First-principles data

According to PW91, the (001) surface of rock-salt LaSe (Fm-3m) (18.3 Å film) (remark: doubtful: it includes the strain energy of another functional's geometry) has a surface energy of 0.48 J/m2. According to DFT (PBEsol), the (100) PbSbO2Cl surface (#63) (8.5 Å film) (remark: doubtful: it includes the strain energy of another functional's geometry) has a surface energy of 0.72 J/m2. According to PET-MAD-S 1.6 (machine-learned potential), ordered Sb2Se0.5Te2.5 (#12) has a bulk modulus of 23 GPa. According to DFT (PBEsol), the (11-20) Mo2Fe surface (#164) (4.3 Å film) has a net moment of 0.71 μB/atom.